| Formula | Space group | System | Functional | Result | observed |
|---|---|---|---|---|---|
| Zr3TiSe8 | Pmm2 | - | DFT-PBEsol | density 5.141 g/cm³; mean distance to the nearest neighbour 2.554 Å; lattice constant a 3.686 Å; lattice constant b 10.55 Å; lattice constant c 7.919 Å; mean distance from the Se site to its first shell of neighbours 2.879 Å | - |
| Sn₂AuPd₅ | Amm2 | - | DFT-PBEsol | density 12.49 g/cm³; mean distance to the nearest neighbour 2.783 Å; lattice constant a 4.629 Å; lattice constant b 5.723 Å; lattice constant c 9.699 Å; mean distance from the Pd site to its 12 nearest neighbours 2.832 Å | - |
| Ti₃Ca₂BaO₉ | Cmmm | - | DFT-PBEsol | density 4.743 g/cm³; mean distance to the nearest neighbour 2.084 Å; lattice constant a 5.519 Å; lattice constant b 16.47 Å; lattice constant c 3.890 Å; mean distance from the Ca site to its 12 nearest neighbours 2.730 Å | - |
| Ti₂Cu₂Ag | R3m | - | DFT-PBE | density 7.168 g/cm³; mean distance to the nearest neighbour 2.737 Å; lattice constant a 2.791 Å; lattice constant c 34.07 Å; mean distance from the Ti site to its 12 nearest neighbours 2.787 Å | - |
| perovskite MnRbF₃ | - | +0.8% biaxial strain in the (001) plane | DFT-r2SCAN | density 4.300 g/cm³; mean distance to the nearest neighbour 2.291 Å; shortest distance from Rb to its first shell of neighbours 2.991 Å; longest distance from Rb to its first shell of neighbours 3.012 Å; strain normal to the (001) plane -0.559 % | unstrained MnRbF3 (perovskite, Pm-3m): density = 4.32 g/cm³ |
| VOTe | Cmmm | - | DFT-PBEsol | density 6.708 g/cm³; mean distance to the nearest neighbour 2.181 Å; lattice constant a 6.372 Å; lattice constant b 9.865 Å; lattice constant c 3.064 Å; mean distance from the Te site to its 3 nearest neighbours 2.696 Å | - |
| TaScLa₂O₇ | Cmmm | - | DFT-PBE | density 6.389 g/cm³; mean distance to the nearest neighbour 2.151 Å; lattice constant a 7.505 Å; lattice constant b 10.98 Å; lattice constant c 3.885 Å; mean distance from the Sc site to its 8 nearest neighbours 2.482 Å | - |
| WHf₂C₃ | I4/mmm | - | DFT-PBE | density 13.54 g/cm³; mean distance to the nearest neighbour 2.229 Å; lattice constant a 3.224 Å; lattice constant c 13.61 Å; mean distance from the Hf site to its 6 nearest neighbours 2.287 Å | - |
| Cu₂AgMoTi | I4mm | - | DFT-r2SCAN | density 8.720 g/cm³; mean distance to the nearest neighbour 2.689 Å; lattice constant a 2.711 Å; lattice constant c 19.62 Å; mean distance from the Mo site to its 12 nearest neighbours 2.778 Å | - |
| InGaCu₂Se₄ | I-4 | - | DFT-PBEsol | density 5.709 g/cm³; mean distance to the nearest neighbour 2.423 Å; lattice constant a 5.667 Å; lattice constant c 11.37 Å; mean distance from the In site to its 4 nearest neighbours 2.607 Å | - |
| GaCu₃Ni₃Li | Amm2 | - | DFT-r2SCAN | density 8.154 g/cm³; mean distance to the nearest neighbour 2.479 Å; lattice constant a 4.092 Å; lattice constant b 5.041 Å; lattice constant c 8.755 Å; mean distance from the Ga site to its 12 nearest neighbours 2.524 Å | - |
| TaAlLuKO₆ | P4mm | - | DFT-PBE | density 7.191 g/cm³; mean distance to the nearest neighbour 2.066 Å; lattice constant a 3.925 Å; lattice constant c 7.766 Å; mean distance from the Lu site to its 4 nearest neighbours 2.331 Å | - |
| ReWTe₄ | P-6m2 | - | rev-vdW-DF2 | density 9.483 g/cm³; mean distance to the nearest neighbour 2.720 Å; lattice constant a 3.600 Å; lattice constant c 13.74 Å; mean distance from the Te site to its 3 nearest neighbours 2.720 Å | - |
| CdSnTe₂ | R3m | - | PBE+D3(BJ) | density 5.857 g/cm³; mean distance to the nearest neighbour 2.830 Å; lattice constant a 4.394 Å; lattice constant c 24.74 Å; mean distance from the Sn site to its 4 nearest neighbours 2.927 Å | - |
| Zn₃Sb₂ | Pn-3m | - | DFT-PBEsol | density 5.992 g/cm³; mean distance to the nearest neighbour 2.705 Å; lattice constant a 6.246 Å; mean distance from the Sb site to its 6 nearest neighbours 2.705 Å | Zn3Sb2 (orthorhombic): density = 6.33 g/cm³ |
| Ti3S2Se4 | P3m1 | - | PBE+D3(BJ) | density 4.902 g/cm³; mean distance to the nearest neighbour 2.481 Å; lattice constant a 3.437 Å; lattice constant c 17.34 Å; mean distance from the Ti site to its 6 nearest neighbours 2.498 Å | - |